First-principles data

crystal  symmetry  case  functional  remark  C_Q(⁴⁷Ti) [MHz]
monoclinic HfO2  P21/c  N on O's site next to Ti on Hf's site, charge +2, spin 1/2, on the O site with 3 Hf at a mean 2.08 Å, about C1 symmetry, nucleus: Ti with 6 O at 1.92 to 2.26 Å and 1 N at 2.01 Å, part of the defect, 2.01 Å from the atom with the most spin  PBEsol on HSE06 geometries  not checked against measurements  -39.6
rutile titanium dioxide  -  substitutional chromium impurity at the titanium site (Cr_{Ti}), charge -1, spin 3/2, about D2h symmetry, nucleus: Ti with 6 O at 1.93 to 2.02 Å, 3.54 Å from the atom with the most spin, mean of 4 alike  DD-PBE0 on HSE06 geometries  not checked against measurements  -15.0
magnesium oxide (MgO)  -  oxygen monovacancy adjacent to a substitutional titanium impurity at the magnesium site (V_{O}–Ti_{Mg}), charge -1, spin 3/2, about C4v symmetry, nucleus: Ti with 5 O at 2.23 to 2.36 Å, part of the defect and with the most spin  PBEsol on HSE06 geometries  not checked against measurements; not a gapped ground state in this method  11.2